DFT results

Compound  Space group  Theory  e-ph resistivity at 300 K (I ∥ ab) [uOhm cm]  ρ_c (phonon-limited, 300 K) [uOhm cm]  Electron-phonon coupling parameter  Electronic mean free path ℓ at 300 K [nm]
CuRh2  I4/mmm  DFT (r2SCAN)  14.48  14.15  0.479  4.424
ZrNbCu2Si4  P4mm  DFT (r2SCAN)  15.60  70.50  0.196  16.27